m-HfO₂, interstitial titanium, charge -1, spin 1/2, about C1 symmetry, nucleus: O with 4 Hf at 2.12 to 2.24 Å, 4.53 Å from the atom with the most spin by HSE (remark: the sign means little, as η is near 1) => oxygen-17 quadrupole coupling constant (QCC) -0.54 MHz, EFG asymmetry parameter η 0.92
beta-Ga2O3 (C2/m), interstitial Ga, charge +2, spin 1/2, about Cs symmetry, nucleus: O with 3 Ga at 1.84 to 1.94 Å, 4.53 Å from the atom with the most spin, mean of 2 alike by r2SCAN on HSE06 geometries (remark: this charge is never the stable one) => oxygen-17 quadrupole coupling constant (QCC) 5.16 MHz, Voronoi atomic spin population ρ 0.003 electrons
wurtzite ZnO (P63mc), Sn on Zn's site, charge +1, spin 1/2, about C3v symmetry, nucleus: O with 1 Sn at 2.02 Å and 3 Zn at 2.04 Å, 2.02 Å from the atom with the most spin, mean of 4 alike by r2SCAN on HSE06 geometries (remark: probably depends on the cell's size) => oxygen-17 quadrupole coupling constant (QCC) -2.90 MHz, Voronoi atomic spin population ρ 0.060 electrons
α-quartz O₂Si, boron atom occupying a silicon lattice site next to interstitial fluorine, charge -1, spin 1/2, about C1 symmetry, nucleus: O with 2 Si at 1.68 to 1.85 Å, 2.01 Å from the atom with the most spin by HSE (remark: the sign means little, as η is near 1) => oxygen-17 quadrupole coupling constant (QCC) 7.64 MHz, EFG asymmetry parameter η 0.90
sapphire (Al₂O₃), carbon atom occupying an oxygen lattice site, charge 0, spin 1, about C2 symmetry, nucleus: O with 4 Al at 1.86 to 1.98 Å, 2.74 Å from the atom with the most spin, mean of 2 alike by r2SCAN on HSE06 geometries => oxygen-17 quadrupole coupling constant (QCC) 2.14 MHz, Voronoi atomic spin population ρ 0.041 electrons
InGaZnO4 (P2/m), Ag on Ga's site, Ga and Zn ordered in rows, charge -1, spin 1/2, about Cs symmetry, nucleus: O with 1 Ga at 1.90 Å, 2 Zn at 2.02 Å and 1 Ag at 2.15 Å, 2.15 Å from the atom with the most spin by DD-PBE0 on HSE06 geometries (remark: the sign means little, as η is near 1) => oxygen-17 quadrupole coupling constant (QCC) 1.52 MHz
anatase TiO2 (I41/amd), vacancy of Ti, charge 0, spin 1, about C1 symmetry, nucleus: O with 3 Ti at 1.87 to 2.15 Å, 3.53 Å from the atom with the most spin by r2SCAN on HSE06 geometries (remark: the state is in doubt) => oxygen-17 quadrupole coupling constant (QCC) -2.23 MHz, Voronoi atomic spin population ρ 0.014 electrons
HfO₄Zr (Pc, no. 7), titanium atom occupying a hafnium lattice site, polar orthorhombic phase, Hf and Zr in alternate (001) planes, charge +2, spin 1, about C1 symmetry, nucleus: O with 1 Ti at 2.08 Å, 1 Hf at 2.14 Å, 1 O at 2.24 Å and 1 Zr at 2.34 Å, 2.59 Å from the atom with the most spin by r2SCAN on HSE06 geometries (remark: a lower, rearranged state exists) => oxygen-17 quadrupole coupling constant (QCC) -6.10 MHz, Voronoi atomic spin population ρ 0.519 electrons
HfSiO4 (I41/amd), interstitial H, charge 0, spin 1/2, about C2 symmetry, nucleus: O with 1 Si at 1.63 Å and 2 Hf at 2.12 to 2.26 Å, 2.49 Å from the atom with the most spin, mean of 2 alike by HSE (remark: this charge is never the stable one; the sign means little, as η is near 1) => oxygen-17 quadrupole coupling constant (QCC) -2.91 MHz, EFG asymmetry parameter η 0.93
monoclinic O₂Zr, carbon atom occupying an oxygen lattice site next to an oxygen vacancy, charge +1, spin 1/2, on the O site with 4 Zr at a mean 2.21 Å and the O site with 3 Zr at a mean 2.09 Å, about C1 symmetry, nucleus: O with 4 Zr at 2.16 to 2.27 Å, 2.62 Å from the atom with the most spin by HSE (remark: this charge is never the stable one; the sign means little, as η is near 1) => oxygen-17 quadrupole coupling constant (QCC) 0.85 MHz, EFG asymmetry parameter η 0.90
cubic Y2O3 (Ia-3), vacancy of Y, charge +2, spin 3/2, on the Y site with 6 O at a mean 2.28 Å, about C2 symmetry, nucleus: O with 4 Y at 2.28 to 2.31 Å, 6.05 Å from the atom with the most spin, mean of 2 alike by r2SCAN on HSE06 geometries (remark: the state is in doubt; the ground state is unsure) => oxygen-17 quadrupole coupling constant (QCC) 1.08 MHz, Voronoi atomic spin population ρ 0.023 electrons